Simulation summary

HSE06 hybrid DFT run on Ni₃CoPd₂Ir₂Si₄ in Fmm2, #42, Fmm2 configuration finished: computed Eg = 0.00 eV